Compound	Space group	System	Functional	Remark	Result
HfSbTe	C2/m	-	MS1	-	electronic density of states near the Fermi level (within about 0.4 eV) 0.209 states/eV per atom
YPt2In	P21/m	(010) surface, 10.9 Å film	SOGGA	doubtful	electronic density of states near the Fermi level (within about 0.2 eV) 0.526 states/eV per atom
Co2La3Sn7	P2/m	neutral interstitial oxygen, periodic cell with 24 atoms	r²SCAN+rVV10	-	electronic density of states near the Fermi level (within about 0.4 eV) 0.560 states/eV per atom
AlCuZn2	Pmmn	-	vdW-DF3-opt1	-	electronic density of states near the Fermi level (within about 0.2 eV) 0.221 states/eV per atom
Al5CoNi4(100) surface	C2/m	11.7 Å slab	hybrid DFT (HSE06)	doubtful: it includes the strain energy of another functional's geometry	surface energy 2.02 J m-2
Al2Fe3Ge(10-10) surface	P6_3/mmc	12.6 Å slab	HSEsol	-	net magnetic moment μ 1.21 Bohr magnetons per atom
beryllium diphosphide(001) surface	P4_12_12	17.0 Å slab	DFT-PBEsol	-	calculated band-gap energy 1.19 eV
SrLaIr4Ge4	P4/mmm	-	DFT (r2SCAN)	-	electronic density of states near the Fermi level (within about 0.4 eV) 0.353 states/eV per atom
AuCuIn(001) surface	I4/mmm	20.4 Å slab	DFT (r2SCAN)	doubtful	electronic density of states near the Fermi level (within about 0.2 eV) 0.323 states/eV per atom
Pd2RhV2(101) surface	I4/mmm	8.0 Å slab	DFT-PBEsol	-	surface energy 2.66 J m-2
IrScTi(10-10) surface	P-62m	3.8 Å slab	hybrid DFT (HSE06)	-	work function Φ 2.95 eV
Cd2MgS6Zn3	Pm	-	vdW-DF3-opt1	-	calculated band-gap energy 1.54 eV
Ag2BaGeS4(001) surface	I222	11.9 Å slab	hybrid DFT (HSE06)	-	surface energy 0.27 J m-2
Cl6OsTl	R-3m	neutral chlorine-on-osmium antisite defect, periodic cell with 32 atoms	BLYP	-	calculated largest energy gap near the Fermi level 0.500 eV; calculated HOMO-LUMO gap 0.500 eV
TaV5CrGa	Pmm2	-	hybrid DFT (HSE06)	-	electronic density of states near the Fermi level (within about 0.4 eV) 0.735 states/eV per atom; energy of mixing ΔE_mix (reference states: V6CrGa and Ta6CrGa, both in space group Pm-3) 59.45 meV/atom
α-silver aluminum oxide	-	lead dopant on an aluminum site, 1 out of 7	DFT (r2SCAN)	-	lattice parameter a 2.958 angstrom; unit cell dimension c 18.68 angstrom; average nearest-neighbor distance at the 6-coordinate dopant site 2.205 angstrom; volume change per atom 7.167 %